formula & space group & case & method & largest atomic shift in the host crystal [Å] \\
\hline
Co6BSi2 & P-62m & neutral B interstitial, 27-atom cell & r²SCAN & 1.113 \\
In$_{3}$Ga$_{3}$Al$_{2}$Sb$_{8}$ & #8 & neutral interstitial F atom (F$_\text{i}$), 48 atoms/cell & r²SCAN & 0.304 \\
SrCa$_{2}$YPd & #123 & neutral native Sr interstitial (Sr$_\text{i}$), 30 atoms/cell & r²SCAN & 2.106 \\
NbW6Mo5 & Immm & neutral H interstitial, 24-atom cell & r²SCAN & 0.073 \\
BaLaCuS$_{2}$Se & #63 & neutral Se on the S site (Se$_\text{S}$), 36 atoms/cell & r²SCAN & 0.084 \\
Ca$_{2}$Mg$_{3}$La & #123 & neutral Mg on the La site (Mg$_\text{La}$), 72 atoms/cell & r²SCAN & 0.227 \\
PtPbAsO$_{6}$ & #149 & neutral native Pt interstitial (Pt$_\text{i}$), 27 atoms/cell & r²SCAN & 0.376 \\
HSbS$_{2}$ & #2 & neutral Sb-site vacancy (V$_\text{Sb}$), 32 atoms/cell & r2SCAN+D3(BJ) & 1.172 \\
V$_{8}$Ni & #139 & neutral interstitial O atom (O$_\text{i}$), 27 atoms/cell & r²SCAN & 0.357 \\
ZrNi$_{5}$Si & #123 & neutral native Si interstitial (Si$_\text{i}$), 28 atoms/cell & r²SCAN & 0.076 \\
K$_{3}$Ag$_{3}$Sb$_{2}$ & #166 & neutral native K interstitial (K$_\text{i}$), 32 atoms/cell & r²SCAN & 1.490 \\
Sn$_{7}$Ge$_{3}$Si$_{4}$ & #1 & neutral Si-site vacancy (V$_\text{Si}$) (site 1 of 4), 42 atoms/cell & PBEsol & 1.986 \\
ZrTi$_{3}$V$_{2}$Si$_{6}$ & #6 & neutral interstitial N atom (N$_\text{i}$), 24 atoms/cell & r²SCAN & 0.399 \\
InAl$_{2}$N$_{2}$P & #8 & neutral native P interstitial (P$_\text{i}$), 36 atoms/cell & r²SCAN & 0.995 \\
Sc$_{3}$RuGa$_{2}$Al$_{3}$ & #157 & neutral native Ru interstitial (Ru$_\text{i}$), 27 atoms/cell & r²SCAN & 0.314 \\
MgZn2S3 & P63mc & neutral Mg interstitial, 36-atom cell & r²SCAN & 1.556 \\